Calculated properties

Q: What does r2SCAN+rVV10 give for BaGeTeO6 (2-1-12) (P312)?
A: The surface energy is 1.00 J/m2.

Q: What does r2SCANh give for CaB2O4-I?
A: The computed least direct gap is 7.05 eV, the density is 2.72 g/cm³ and the energy above competing phases is 24 meV/atom.
When it is measured, the density is 2.7 g/cm³ (orthorhombic).

Task: estimate the r²SCAN result for La3CSb (11-20) (P63/mmc).
Answer: surface energy 0.64 J/m2

Task: estimate the G0W0 from r2SCAN result for Y2PdSe (R-3m).
Answer: lifetime of electrons at 2 eV by G0W0 4.1 fs, inelastic mean free path of electrons at 2 eV by G0W0 1.3 nm, inelastic mean free path of electrons at 5 eV by G0W0 0.7 nm, lifetime of holes at 2 eV by G0W0 4.6 fs and inelastic mean free path of holes at 2 eV by G0W0 1.5 nm

Task: estimate the r²SCAN result for Ti4Cu2O (Fd-3m).
Answer: density 6.02 g/cm³, energy above competing phases -38 meV/atom, cohesive energy 5.15 eV/atom and states at Fermi level 0.56 per eV per atom

Task: estimate the r²SCAN result for CdZnS2 (P-4m2).
Answer: volume 22.3 Å³/atom

Task: estimate the r²SCAN result for AlGeO3 (P-31m).
Answer: lattice thermal conductivity in r2SCAN at 300 K in the best direction 50.64 W/(m K)

Q: What does r²SCAN give for BaRhSn (100) (P21/c)?
A: The surface energy is 0.47 J/m2.

Q: What does HSE give for Mg2CdO3 (Immm)?
A: The formation energy is -2.13 eV/atom.

Q: What does PBE0 give for K3ScSi2O7 (P63/mmc)?
A: The computed band gap is 6.00 eV.

Task: estimate the r2SCAN+rVV10 result for Nd3SbO3 (C2/m).
Answer: density 6.89 g/cm³ and energy above competing phases 21 meV/atom

Q: What does an optimally tuned hybrid with spin-orbit coupling give for BaPbSi2O6 (P21)?
A: The computed band gap is 5.73 eV.

Task: estimate the r2SCAN+rVV10 result for CaMo6S8 (R-3).
Answer: net magnetic moment 0.00 μB/atom

Task: estimate the r2SCAN+rVV10 result for Zn2Si2SbAs3 (C2).
Answer: formation energy -0.18 eV/atom

Task: estimate the r²SCAN result for Y3CBi (011) (Cmcm).
Answer: work function 2.77 eV

Q: What does r²SCAN give for inverse Heusler Fe2CoSi (temperature: 300)?
A: The share of the heat-carrying phonons' scattering that is by four-phonon collisions at 300 K by the Boltzmann equation in r2SCAN is 7.0 % and the free path beyond which half of the heat is carried at 300 K by the Boltzmann equation in r2SCAN is 26.3 nm.

Q: What does r2SCAN, from the Fermi surface give for Hf3GaN (Cmcm)?
A: The mean plasma frequency is 4.09 eV.

Task: estimate the r²SCAN result for MnPd3Ge2 (Pnma) (remark: the magnetic order is undecided).
Answer: largest atomic moment 3.97 μB, magnetisation 0.51 T, size of the spin polarisation at Fermi level 25 % and lead of parallel spins over the best other order 3 meV per magnetic atom

Q: What does r2SCAN+DMFT at 600 K with no U on the anions give for MAX-phase Ti2GaN (double counting: following, bands: r2scan, kelvin: 600, wavelength: 5000)?
A: The paramagnet's gap in DMFT's optics is 0.0 eV, the reflectance at 5000 nm by DMFT is 91 %, the absorption coefficient at 5000 nm by DMFT is 32.0 per μm, the weight of the conductivity under 0.5 eV by DMFT, as a share of the bands' is 99 %, the solar absorptance of a flat surface by DMFT is 44.2 % and the daylight transmittance of a metal's 10 nm film by DMFT is 23 %.

Q: What does r²SCAN give for Ti5InSb2 (I4/mcm)?
A: The formation energy is -0.48 eV/atom.

Task: estimate the HSE result for Ba2P2Se6 (P21/c).
Answer: complexity factor of the holes in HSE06 2.5, hole mass in HSE06, in the lightest direction 1.10 mₑ, hole mass in HSE06, in the heaviest direction 3.92 mₑ, least vertical distance from the holes' band to the next, near its edge, in HSE06 0.05 eV, assured complexity factor of the holes in HSE06 1.0 and assured density-of-states mass of the holes in HSE06 1.87 mₑ

Task: estimate the r²SCAN result for SmCo9Si4 (I4/mcm).
Answer: density 7.74 g/cm³, energy above competing phases -2 meV/atom and states at Fermi level 0.35 per eV per atom
As measured, it has a density of 7.553 g/cm³ (Ce2Ni17Si9 type, powder, X-ray density, X-ray Rietveld refinement).

Task: estimate the r2SCAN+rVV10 result for Bi3InS6 (R3m).
Answer: density 6.16 g/cm³, energy above competing phases 42 meV/atom and cohesive energy 3.37 eV/atom

Task: estimate the Boltzmann transport in two models of scattering (r2SCAN's bands fitted to HSE06's, with spin-orbit coupling) result for Bi4Te3Se3 (R3m) (temperature: 600, bands: hse06, doping: 20).
Answer: two-signed Seebeck coefficient at 600 K 9 μV/K